Computed values

Compound; Space group; Functional; Result
VNi3Se4; Imm2; PET-OMat-S (machine-learned potential); "arithmetic mean of the Voigt and Reuss shear moduli 13.33 GPa; VRH-averaged elastic modulus E 36.01 GPa; highest zone-center phonon frequency of the computed cell 344.2 cm^-1; energy relative to the ordered P-43m structure 84.59 meV atom⁻¹; Poisson's ratio ν_H in the Hill approximation 0.351; longitudinal wave speed c_L in a polycrystal 3.173 km/s"
rhombohedral CdLa2MnO6; R-3; MACE-MPA-0 (machine-learned potential); "arithmetic mean of the Voigt and Reuss shear moduli 22.34 GPa; VRH-averaged elastic modulus E 63.34 GPa; C11 208.9 GPa; C12 116.2 GPa; C13 77.91 GPa; C33 201.8 GPa"
orthorhombic W4Ta3ReSn4; Amm2; PET-OMat-S (machine-learned potential); "arithmetic mean of the Voigt and Reuss shear moduli 44.36 GPa; VRH-averaged elastic modulus E 119.1 GPa; Poisson's ratio ν_H in the Hill approximation 0.343; longitudinal wave speed c_L in a polycrystal 3.711 km/s; transverse wave speed c_T in a polycrystalline solid 1.815 km/s; elastic Debye temperature θ_D 223.9 K"
trigonal Ag2CuAu3; P3m1; PET-MAD-S 1.6 (machine-learned potential); "arithmetic mean of the Voigt and Reuss shear moduli 28.96 GPa; VRH-averaged elastic modulus E 80.31 GPa; C11 165.9 GPa; C12 108.2 GPa; C13 86.70 GPa; C33 167.8 GPa"
cubic Cs3RbBr4; Im-3m; PET-MAD-S 1.6 (machine-learned potential); "arithmetic mean of the Voigt and Reuss shear moduli 9.71 GPa; VRH-averaged elastic modulus E 23.60 GPa; C11 30.89 GPa; C12 5.28 GPa; C44 8.06 GPa; Poisson's ratio ν_H in the Hill approximation 0.215"
CaRu4Sb12 skutterudite; -; DFT-PBEsol; "arithmetic mean of the Voigt and Reuss shear moduli 41.42 GPa; VRH-averaged elastic modulus E 108.6 GPa; C11 179.6 GPa; C12 53.73 GPa; C44 31.11 GPa; Poisson's ratio ν_H in the Hill approximation 0.311"
orthorhombic LuCuO3; Pbcm; MACE-MPA-0 (machine-learned potential); "arithmetic mean of the Voigt and Reuss shear moduli 55.55 GPa; VRH-averaged elastic modulus E 148.0 GPa; Poisson's ratio ν_H in the Hill approximation 0.332; longitudinal wave speed c_L in a polycrystal 5.251 km/s; transverse wave speed c_T in a polycrystalline solid 2.633 km/s; elastic Debye temperature θ_D 385.4 K"
orthorhombic NiRu3Co2; Amm2; SevenNet-l3i5 (machine-learned potential); "arithmetic mean of the Voigt and Reuss shear moduli 73.41 GPa; VRH-averaged elastic modulus E 199.5 GPa; Poisson's ratio ν_H in the Hill approximation 0.359; longitudinal wave speed c_L in a polycrystal 5.628 km/s; transverse wave speed c_T in a polycrystalline solid 2.639 km/s; elastic Debye temperature θ_D 380.1 K"